DFT results

We ran r2SCAN+rVV10 on monoclinic Rh<sub>2</sub>PtAl<sub>4</sub> (C2/m) and found that its DOS near E<sub>F</sub> (about ±0.4 eV) is 0.267 states/eV per atom.
When substitutional Al on the Cu site (site 2 of 2) in orthorhombic BaCu<sub>3</sub>O<sub>4</sub> (Cmmm) (1 out of 12) is calculated with r²SCAN, the DOS near E<sub>F</sub> (about ±0.4 eV) is 0.157 states/eV per atom, the spin polarization near the Fermi level is 5.25 % and the highest spin magnetic moment among all atomic sites is 0.520 μ_B.
We ran r²SCAN on neutral Bi on the Ag site (site 2 of 3) in tetragonal Ba<sub>2</sub>Ag<sub>4</sub>Sn<sub>3</sub>Bi (P-4m2) (30-site supercell) and found that its DOS near E<sub>F</sub> (about ±0.4 eV) is 0.398 states/eV per atom.
When substitutional S on the Te site in hexagonal Y<sub>6</sub>ZnTe<sub>2</sub> (P-62m) (1 out of 6) is calculated with r²SCAN, the DOS near E<sub>F</sub> (about ±0.4 eV) is 1.151 states/eV per atom.
We ran r²SCAN on N substituting for Ge (site 3 of 6) in Sn3Ge3Si (Cm) (8.33% N) and found that its DOS near E<sub>F</sub> (about ±0.4 eV) is 0.165 states/eV per atom.
When neutral Ti on the Ta site in orthorhombic HfTi<sub>2</sub>TaN<sub>4</sub> (Pmm2) (32-site supercell) is calculated with mBEEF, the DOS near E<sub>F</sub> (about ±0.4 eV) is 0.392 states/eV per atom.
When a neutral Si vacancy (next to 3 Ge, 3 Mo, 2 Si and 2 Ta) in TaMo3Ge4Si4 (Pm) (24-atom cell) is calculated with r²SCAN, the DOS near E<sub>F</sub> (about ±0.4 eV) is 0.383 states/eV per atom.
We ran PBEsol on substitutional Bi on the Si site in monoclinic V<sub>6</sub>SiC<sub>3</sub> (P2<sub>1</sub>/m) (1 out of 4) and found that its DOS near E<sub>F</sub> (about ±0.4 eV) is 0.677 states/eV per atom.
When cubic La<sub>6</sub>Ga<sub>2</sub>NO (Fm-3m) is calculated with HSE06, the DOS near E<sub>F</sub> (about ±0.4 eV) is 0.399 states/eV per atom.
We ran r²SCAN on substitutional Si on the Al site in tetragonal Ni<sub>2</sub>AlO<sub>4</sub> (I4<sub>1</sub>/amd) (1 out of 4) and found that its DOS near E<sub>F</sub> (about ±0.4 eV) is 0.402 states/eV per atom, its spin polarization near the Fermi level is 75.20 %, its net magnetic moment of the simulation cell (spin only) is 13 μ_B and its highest spin magnetic moment among all atomic sites is 1.457 μ_B.
When substitutional Ga on the Sb site in tetragonal Sc<sub>4</sub>Ge<sub>2</sub>Sb (I-42d) (1 out of 4) is calculated with HSE06, the DOS near E<sub>F</sub> (about ±0.4 eV) is 0.562 states/eV per atom.
When tetragonal Ga<sub>7</sub>FeN (I4mm) is calculated with r²SCAN, the DOS near E<sub>F</sub> (about ±0.4 eV) is 0.419 states/eV per atom, the spin polarization near the Fermi level is -27.94 % and the highest spin magnetic moment among all atomic sites is 2.935 μ_B.
When monoclinic Ti<sub>2</sub>IrSi<sub>2</sub> (C2/m) is calculated with sX-LDA, the DOS near E<sub>F</sub> (about ±0.4 eV) is 0.500 states/eV per atom.
When CrB-type MnB is calculated with HSE06, the DOS near E<sub>F</sub> (about ±0.4 eV) is 0.264 states/eV per atom, the spin polarization near the Fermi level is -22.45 % and the highest spin magnetic moment among all atomic sites is 3.174 μ_B.
When AlB2-type YSi<sub>2</sub> is calculated with HSE06, the DOS near E<sub>F</sub> (about ±0.4 eV) is 0.465 states/eV per atom.
When monoclinic Hf<sub>3</sub>Ti<sub>2</sub>NbO<sub>10</sub> (Cm) is calculated with HSE06, the DOS near E<sub>F</sub> (about ±0.4 eV) is 0.060 states/eV per atom, the spin polarization near the Fermi level is 20.24 % and the highest spin magnetic moment among all atomic sites is 1.054 μ_B.
When a neutral missing Ga atom in cubic Zr<sub>6</sub>AuGa (Pm-3) (32-site supercell) is calculated with HSE06, the DOS near E<sub>F</sub> (about ±0.4 eV) is 0.775 states/eV per atom.
We ran HSE06 on substitutional Au on the Ag site (site 4 of 7) in orthorhombic Pd<sub>3</sub>Ag<sub>13</sub> (Amm2) (1 out of 26) and found that its DOS near E<sub>F</sub> (about ±0.4 eV) is 0.207 states/eV per atom.
We ran HSE06 on monoclinic GeSi<sub>3</sub>C<sub>3</sub>Sn (Pm) and found that its DOS near E<sub>F</sub> (about ±0.4 eV) is 0.036 states/eV per atom.
When Sr5InAl8 (R-3m) is calculated with PBEsol, the DOS near E<sub>F</sub> (about ±0.4 eV) is 0.472 states/eV per atom.
We ran r²SCAN on a neutral missing Ta atom (site 1 of 3) in hexagonal Ta<sub>6</sub>CrAlC<sub>4</sub> (P-6m2) (48-site supercell) and found that its DOS near E<sub>F</sub> (about ±0.4 eV) is 0.328 states/eV per atom.
When substitutional Ag on the Pd site in B20 PdAl (1 out of 16) is calculated with r²SCAN, the DOS near E<sub>F</sub> (about ±0.4 eV) is 0.213 states/eV per atom.
We ran PBEsol on substitutional Ni on the Al site in hexagonal YPt<sub>2</sub>Al<sub>3</sub> (P6/mmm) (1 out of 18) and found that its DOS near E<sub>F</sub> (about ±0.4 eV) is 0.435 states/eV per atom.
When a neutral missing Ge atom in trigonal Ti<sub>3</sub>Mo<sub>3</sub>Ge<sub>2</sub>Si (P31m) (27-site supercell) is calculated with HISS, the DOS near E<sub>F</sub> (about ±0.4 eV) is 0.421 states/eV per atom.
We ran vdW-DF2 on substitutional Zn on the Ga site in tetragonal Mg<sub>5</sub>GaSn (P4/mmm) (1 out of 8) (remark: doubtful) and found that its DOS near E<sub>F</sub> (about ±0.4 eV) is 0.287 states/eV per atom.
We ran r²SCAN on Rh substituting for Pt in L12 PtNi3 (Pm-3m) (1 in 8) and found that its DOS near E<sub>F</sub> (about ±0.4 eV) is 1.100 states/eV per atom, its spin polarization near the Fermi level is -67.69 % and its highest spin magnetic moment among all atomic sites is 0.908 μ_B.
We ran r²SCAN on substitutional Zn on the Ga site (next to 5 Ga) in tetragonal BaCoGa<sub>6</sub> (P4/mmm) (with 16.7% zinc) and found that its DOS near E<sub>F</sub> (about ±0.4 eV) is 0.548 states/eV per atom.
We ran HSEsol on trigonal ordered Hf<sub>0.625</sub>Zr<sub>0.375</sub>C (P3m1) and found that its DOS near E<sub>F</sub> (about ±0.4 eV) is 0.154 states/eV per atom.
We ran r²SCAN on substitutional Tl on the In site (site 1 of 2) in rhombohedral InSnSb (R3m) (1 out of 8) and found that its DOS near E<sub>F</sub> (about ±0.4 eV) is 0.386 states/eV per atom.
When a neutral La vacancy in CaLaCo4 (F-43m) (24-atom cell) is calculated with HSE06 (remark: doubtful: the cells may be in different spin or electronic states, so their differences needn't come from the stated change), the DOS near E<sub>F</sub> (about ±0.4 eV) is 0.404 states/eV per atom, the spin polarization near the Fermi level is -42.52 %, the net magnetic moment of the simulation cell (spin only) is 22.59 μ_B and the highest spin magnetic moment among all atomic sites is 1.865 μ_B.
We ran LDA on a neutral missing Cu atom (6-fold site) in monoclinic Y<sub>3</sub>Cu<sub>9</sub>Al<sub>2</sub> (C2/m) (28-site supercell) and found that its DOS near E<sub>F</sub> (about ±0.4 eV) is 0.528 states/eV per atom.
When substitutional Hf on the Ti site in hexagonal TiCoSi (P-62m) (1 out of 9) is calculated with HSE06 (remark: doubtful: the average over energy may be far from the value at the Fermi level itself, and can even change the other way), the DOS near E<sub>F</sub> (about ±0.4 eV) is 0.331 states/eV per atom.